With PET-OMAD-S (machine-learned potential), we obtain for SrMgGa2Al [I-4m2] a Voigt–Reuss–Hill shear modulus of 34.93 GPa, a VRH Young's modulus of 84.42 GPa, an elastic stiffness constant C11 of 84.37 GPa, an elastic stiffness constant C12 of 28.64 GPa, an elastic stiffness constant C13 of 27.80 GPa and an elastic stiffness constant C33 of 98.00 GPa. Calculations on Ru2Si [Fm-3m] with r2SCAN (remark: without LO-TO splitting) yield a maximum zone-center phonon frequency (no LO-TO splitting) of 401 1/cm. With PBEsol, we obtain for Cu2CdPbTe4 [I-42m] an average DOS within approximately ±0.2 eV of the Fermi level of 0.264 states/eV per atom, a Voigt–Reuss–Hill shear modulus of 15.80 GPa, a VRH Young's modulus of 42.70 GPa, an elastic stiffness constant C11 of 60.90 GPa, an elastic stiffness constant C12 of 41.41 GPa and an elastic stiffness constant C13 of 41.24 GPa. Calculations on Dy2CuAu [Fm-3m] (+1.5% [110]/[001] shear strain) with WC yield a net spin moment of 2.37 Bohr magnetons per atom. Calculations on alpha-NaFeO2-type SrHfN2 [R-3m] (-2% biaxial strain in the (0001) plane) with r2SCAN yield an E_strained − E_unstrained of 15.24 meV/atom and a ⟨σ_∥⟩ (tension positive) of -8.665 GPa. With HSE06, we obtain for ordered Mg0.2Cd0.8Se [R3m] (+1.2% isotropic strain within the (0001) plane) an average volume per atom of 28.9 Å³/atom. With r2SCAN, we obtain for NbRu2RhAl2 [P2/m] an average volume per atom of 14.2 Å³/atom. Calculations on B4P2AsSb [R3m] with OFR2 yield an electron band mass of 0.33 mₑ. With HSE06, we obtain for Li5Zn4 [P-3m1] a calculated band gap of 0.00 eV. With PBEsol, we obtain for In4Al4NAs7 [R3m] (remark: without LO-TO splitting) a maximum zone-center phonon frequency (no LO-TO splitting) of 686 1/cm. Calculations on BaPtF6 [R-3m] with LDA yield a B_0 of 90 GPa. With r2SCAN+SOC, we obtain for TiTaNbIr [F-43m] (-1% isotropic strain within the (001) plane) an average volume per atom of 16.0 Å³/atom.